Q: What does LC-ωPBE-D3(BJ)/SMD//B3LYP-D4 give for the cleavage of the Si–Si bond in the Si cluster model SiH2(OH)-SiH(SiH3)2 by aqueous OH⁻ (extra explicit H2O: 3, etchant: 1 mol/L, pathway: direct, no adduct) (remark: this method missed its lab check; the change with temperature is unreliable)?
A: The log10 of the Eyring rate per bond in s⁻¹ (80 °C, 1 mol/L of etchant) is 1.5.

Task: estimate the RPBE on rescaled r²SCAN geometries result for a freestanding 1.75-nm-thick (0001)-oriented thin film of hexagonal MoP in P-6m2 (atomic layers: 11, termination: P on both faces).
Answer: density of states at the Fermi level 0.539 states/(eV atom)

Q: What does HSE06 on r²SCAN+rVV10 geometries give for a vacuum-separated HfO2 (010) slab containing 6 cation planes and constructed from the non-centrosymmetric orthorhombic structure (space group Pca2_1) (bulk polarization along c, pristine surfaces) (remark: not checked against measurements; the k-mesh can miss a band edge)?
A: The electron affinity (from the bulk band edge, mean of both faces) is 2.42 eV.

Q: What does ωB97M-V//ωB97X-D3(BJ) give for the gas-phase oxidative addition RhCp(CO) + Si2H6 → Rh(SiH3)2Cp(CO) (remark: this method missed its lab check on transition metals' reaction enthalpies)?
A: The reaction enthalpy at 298 K is -261.3 kJ/mol, the Gibbs energy of reaction at 100 °C and 1 bar is -195.3 kJ/mol, the Gibbs energy of reaction at 200 °C and 1 bar is -177.3 kJ/mol, the Gibbs energy of reaction at 300 °C and 1 bar is -159.3 kJ/mol and the Gibbs energy of reaction at 400 °C and 1 bar is -141.4 kJ/mol.

Task: estimate the ωB97M-V//ωB97X-D3(BJ) result for the dissociation of an isolated CH2(SiCl3)2 molecule into SiCl3CH2SiCl2 and Cl⁻ upon capture of a free electron (parent molecule: bis(trichlorosilyl)methane) (remark: not checked against measurements).
Answer: thermochemical threshold energy at 0 K 1.27 eV

Q: What does r²SCAN-D4//ωB97X-D3(BJ) give for the gas-phase dissociative ionization e⁻ + LaH2(NH2) → LaH(NH2) + H⁺ + 2 e⁻ (remark: not checked against measurements)?
A: The thermochemical threshold energy at 0 K is 16.46 eV.

Q: What does r²SCAN + Boltzmann transport give for L12 Ag3Mg (remark: this method missed its lab check)?
A: The electron mean free path at 295 K, as ρλ over the phonon-limited resistivity is 28.6 nm and the current-weighted electron mean free path at 295 K is 29.4 nm.

Task: estimate the rev-vdW-DF2 result for CrB-type AlZr in Cmcm.
Answer: highest phonon frequency, without LO-TO splitting 381 cm-1, zero-point energy 0.038 eV/atom and vibrational entropy at 298 K per mole of formula units 58.4 J/(mol K)

Task: estimate the r2SCAN meta-GGA result for an O atom (bonded to 2 In, 1 Ga and 1 Zn; 2.95 Å from the defect) at an O vacancy (charge +2; the missing O was bonded to 2 In and 1 Zn; nearest metals Zn at 2.2 Å, In at 2.3 Å, In at 2.7 Å, Zn at 3.2 Å and In at 3.3 Å) in a-InGaZnO (In:Ga:Zn = 5:1:3) (remark: not checked against measurements; a learned potential made the glass; without the cell's charged background, about 0.2 eV higher per unit of positive charge; with the core hole its sign may differ).
Answer: initial-state O 1s binding-energy shift (relative to its element's mean in the defect-free film) 0.99 eV and initial-state O 1s binding-energy shift (relative to the same atom without the defect) 0.27 eV

Task: estimate the PBE0-D3(BJ) result for the gas-phase reaction CF2 → CF + F.
Answer: bond dissociation enthalpy at 298 K 509.7 kJ/mol and reaction entropy at 298 K and 1 bar 131 J/(mol K)

Q: What does optB88-vdW//r²SCAN+rVV10 give for an inhibitor layer of pentanenitrile (bound by BuCN → C5H8N* + ½ H2) on clean copper (111) surface (in-plane cell area 1.48 nm²) (remark: r2SCAN+rVV10 missed its lab check on layers' densities and losses; this layer may not form)?
A: The reaction energy per added molecule (from 4 to 4.7 per nm²) is 0.15 eV and the reaction energy per added molecule (from 4.7 to 5.4 per nm²) is 0.08 eV.

Task: estimate the r²SCAN-D4/SMD//B3LYP-D4 with no outer waters result for the aqueous conversion of [CrF3(OH)2(H2O)]²⁻ (octahedral, quartet) to [CrF3(OH)2]²⁻ (square pyramidal, quartet) (equation balanced using liquid H2O) (remark: not checked against measurements).
Answer: standard Gibbs energy change at 25 °C 19.9 kJ/mol

Q: What does r2SCAN meta-GGA give for zirconium-doped HfO2, antipolar orthorhombic phase (Pbca), dopant concentration 50% of cation sites (zero external stress, random alloy modelled by one Hf16Zr16O64 SQS)?
A: The shortest edge of the pseudocubic cell is 5.026 Å, the middle edge of the pseudocubic cell is 5.080 Å and the longest edge of the pseudocubic cell is 5.249 Å.

Q: What does ωB97X-D3(BJ) give for the product-side complex on the gas-phase silylation pathway from MoF5 + SiH4 to Mo(SiH3)F4 + HF (2S+1 = 2)?
A: The entropy at 298 K and 1 bar relative to the separated reactants is -112.2 J/(mol K), the total Hirshfeld charge on the first reactant's atoms is -0.27 e and the net spin population on the first reactant's atoms is 0.99.

Task: estimate the DFT-LDA result for perovskite SrTiO3 ((111) film at -2% biaxial strain, space group P-1, pseudocubic axes a ≤ b ≤ c) (remark: the same calculation in PBEsol on the r2SCAN+rVV10 structure missed its lab check).
Answer: optical permittivity along a 6.30, optical permittivity along b 6.32 and optical permittivity along c 6.30

Task: estimate the r²SCAN-D4/SMD//B3LYP-D4 with no outer waters result for [Al(H2O)6]3+ + C2H4NO2- = [Al(C2H4NO2)(H2O)4]2+ + 2 H2O (aqueous) (ligand, in any protonation state: acetohydroxamate) (remark: the same calculation in ωB97M-V/SMD missed its lab check; the method's mean absolute error on like measurements is 8.8 log units).
Answer: log10 of the binding constant at 25 °C 25.2

Task: estimate the rev-vdW-DF2 result for Sc substituting for Mo in free-standing monolayer 2H-MoTe2 (remark: not checked against measurements).
Answer: formation energy when neutral (from hcp Sc and bcc Mo) -0.48 eV

Q: What does HSE06 hybrid DFT give for a H_i-Mg_Si pair in alpha-quartz SiO2 in P3221 (M_tot = 1 μ_B at q = -2, M_tot = 0 μ_B at q = -3) (remark: one charge is never the lowest (negative U); the pair isn't bound at some charges; an unsure charge correction; one vibration describes it poorly; such values missed their lab check)?
A: The Huang Rhys factor (charge -2, from the geometry of charge -3) is 81, the effective phonon energy (charge -2, along the -2/-3 configuration coordinate) is 33 meV, the Huang Rhys factor (charge -3, from the geometry of charge -2) is 47, the effective phonon energy (charge -3, along the -2/-3 configuration coordinate) is 64 meV and the emission width at 0 K (hole capture at charge -3) is 0.58 eV.

Q: What does HSE06 on r²SCAN geometries give for an O atom (bonded to 4 In; 2.83 Å from the defect) at an O vacancy (charge 0; the missing O was bonded to 3 In and 1 Ga; nearest metals Ga at 1.6 Å, In at 1.9 Å, In at 2.4 Å, In at 2.5 Å and In at 3.7 Å) in amorphous In-Ga oxide (In:Ga = 3:1) (remark: such values missed their lab check; a learned potential made the glass)?
A: The quadrupole coupling C_Q of ¹⁷O is -3.11 MHz.

Q: What does r2SCAN meta-GGA give for polar orthorhombic (Pca21) Hf0.5Zr0.5O2 with Ce on 6.25% of the cation sites ((111) film at +2% biaxial strain, one quasi-random Hf15Zr15Ce2O64 cell, uniform polarization reversal with oxygen crossing the cation planes, through Pbcm) (remark: the same calculation in r2SCAN+rVV10 missed its lab check; real films switch at far lower fields)?
A: The intrinsic coercive field from the path's steepest slope (forward) is 16.2 MV/cm and the intrinsic coercive field from the path's steepest slope (backward) is 16.5 MV/cm.

Q: What does rev-vdW-DF2 give for the surface reaction N2(ads) → 2 N(ads) on Si-terminated PtSi(011) (lattice constants b < a < c) (remark: this method missed its lab check; a structure isn't fully relaxed; the surface itself rearranges; a much lower path may exist)?
A: The activation barrier from the adsorbed reactant is 3.21 eV and the energy of the transition state relative to the gas-phase reactant is 3.10 eV.

Task: estimate the RPBE result for the MoSi2–TiN–MoSi2 sandwich (electrodes: C11b (110), interlayer: N-terminated NaCl-structure (111), 11 atomic planes) (stack listed bottom to top, 3:7:3 surface unit cells, maximum strain 0.8%, twist between close-packed rows of successive crystals 19° then 19°) (remark: the same calculation in r2SCAN missed its lab check; an idealized interface).
Answer: work of adhesion (between the TiN and the upper MoSi2) 1.85 J/m²

Q: What does PW6B95-D3(BJ)//ωB97X-D3(BJ) give for the ligand-exchange pathway from WOCl4 + Al(C2H5)3 to WO(C2H5)Cl3 + Al(C2H5)2Cl in the gas phase (remark: not checked against measurements)?
A: The reaction enthalpy at 298 K is -85.7 kJ/mol.

Q: What does optB88-vdW//r²SCAN+rVV10 give for a full inhibitor layer of butylphosphonic acid (bound by BuPO3H2 → BuPO3H2*) on TiN(111), with a full layer of O in the places of the next N, and H on one O in three (1.62 nm² cell, 4.9 molecules per nm²) (remark: r2SCAN+rVV10 missed its lab check on layers' densities and losses)?
A: The mean reaction energy per molecule is -1.94 eV and the reaction energy of putting back the most weakly held molecule is -1.79 eV.

Q: What does transition-state theory on optB88-vdW//r²SCAN+rVV10 give for tetrakis(dimethylamido)hafnium adsorbed on a full inhibitor layer of 3-hexyne (bound by hexyne → C6H9* + ½ H2; 3.2 per nm²) on clean ruthenium (0001) surface (in-plane cell area 1.57 nm²) (remark: not checked against measurements; with estimated vibrations)?
A: The Arrhenius activation energy of molecular desorption (250 °C) is 0.95 eV, the log10 of the rate constant of molecular desorption in s⁻¹ (150 °C) is 7.7, the log10 of the rate constant of molecular desorption in s⁻¹ (250 °C) is 9.9 and the log10 of the rate constant of molecular desorption in s⁻¹ (350 °C) is 11.4.

Task: estimate the transition-state theory on rev-vdW-DF2//r²SCAN+rVV10 result for HfI4 adsorbed on a full inhibitor layer of (dimethylamino)trimethylsilane (bound by SiMe3(NMe2) → SiC5H14N* + ½ H2; 2.0 per nm²) on clean tungsten (110) surface (in-plane cell area 1.48 nm², pressure of the gas 10 Pa) (remark: not checked against measurements; it binds more strongly between the inhibitors; with estimated vibrations).
Answer: log10 of the equilibrium fractional coverage by the intact molecule, ignoring reactions (250 °C) -11.0

Q: What does r²SCAN+rVV10 give for Al-substituted rutile TiO2 with interstitial lithium (8-f.u. supercell, 2 Al_Ti, 2 Li_i) (most stable of the configurations tested, unstressed C2 structure, axes as in ideal rutile with a ≤ b) (remark: not checked against measurements; undoped rutile TiO2 comes out much too soft; includes local shifts around the defects)?
A: The mean polar displacement of Ti along a is 0.000 Å, the mean polar displacement of Ti along b is 0.000 Å, the mean polar displacement of Ti along c is 0.023 Å and the ionic polarization from formal charges is 0.7 μC/cm².

Task: estimate the r²SCAN+rVV10 result for V_O near the SiO2/Si(001) interface (0.0 Å into the Si from interface 1, total charge 0, reaction: Si-Si + H2O → Si-OH + H-Si) (remark: one path at one site in one model; may include a change elsewhere in the stack; an end point may not be fully relaxed; not checked against measurements).
Answer: forward barrier 2.16 eV, reverse barrier 2.29 eV and reaction energy (final less initial state) -0.14 eV

Q: What does ωB97M-V//PBE0-D3(BJ) give for the gas-phase reaction Sc(nacnac)3 → Sc(nacnac)2 + nacnac (nacnac: N,N'-dimethyl-2,4-pentanediiminato) (remark: not checked against measurements; the functionals disagree widely)?
A: The bond dissociation enthalpy at 298 K is 437.7 kJ/mol, the Gibbs energy of reaction at 298 K and 1 bar is 364 kJ/mol, the Gibbs energy of reaction at 500 K and 1 bar is 315 kJ/mol and the Gibbs energy of reaction at 700 K and 1 bar is 266 kJ/mol.

Task: estimate the HSE06 (relaxed in HSE06) + transition-state theory with r²SCAN prefactors result for H interstitial in amorphous Ga-Zn-O (Ga:Zn = 1:1) (simulation cell of 162 atoms, sample ID 6) (remark: a learned potential made the glass; the activation energy is too high, to judge by measurements).
Answer: activation energy of the defect's diffusivity (charge +1, 100 to 400 °C) 1.17 eV and log10 of the diffusivity's Arrhenius prefactor in cm²/s (charge +1, 100 to 400 °C) -2.0

Q: What does DD-RSH-CAM give for the point defect B_N in monoclinic ordered Sc0.125Al0.875N in Cm (ordered alloy, Wyckoff position 2a, coordinated by 4 Al at an average distance of 1.94 Å) (remark: a further charge may be stable)?
A: The highest stable charge is 4 e and the lowest stable charge is -2 e.

Task: estimate the optB88-vdW//r²SCAN+rVV10 result for the reaction [C4H10O3Si]H* + HfCl4 → [C4H10O3Si]HfCl3* + HCl at a full inhibitor layer of butyltrihydroxysilane (bound by Si(nBu)(OH)3 + NH2* → SiC4H11O3* + NH3; 3.4 per nm²), less one molecule per cell, on a-Si3N4 surface bearing 4.3 NH2 groups and 4.3 NH groups per nm² (in-plane cell area 1.16 nm²) (remark: not checked against measurements; its edge-sharing tetrahedra may be unusually reactive; one patch of a glass that a learned potential made; the reference layer relaxed to a lower form; the slab has a lower form).
Answer: reaction energy (from the separated reactants to the adsorbed products) -0.98 eV and reaction energy (from the separated reactants to the separated products) -0.59 eV